Compound & Space group & Theory & Interband ε2 (0.5 eV) & Interband ε2 (0.75 eV) & Interband ε2 (1 eV) & Interband ε2 (1.25 eV) & Interband ε2 (1.5 eV) & Interband ε2 (2 eV) \\
\hline
Sc8AsP3Te4 & R-3m, No. 166 & DFT-r2SCAN & 5.6 & 3.5 & 2.3 & 4.0 & 7.3 & 9.3 \\